First-principles data

hexagonal Hf3Cu4Si2 (#189), Co_Cu (12-fold site), 1 out of 12 by vdW-DF2 → density of states within about 0.4 eV of the Fermi level 0.399 states/eV per atom
rhombohedral Mg2IrInO6 (#146), Ni_Ir, 1 out of 4 by HSE (remark: not the ground state) → calculated gap between filled and empty levels 0.000 eV, net spin moment of the cell 7 μB, largest spin moment on one atom 1.400 μB
InSbSSe2, neutral Se vacancy (next to 3 Sb) in a sheet, 35-atom cell by LDA (remark: doubtful) → ionization energy 5.45 eV
orthorhombic TaMn4Cr (#38) by PET-OMat-S (machine-learned potential) → bulk modulus 138 GPa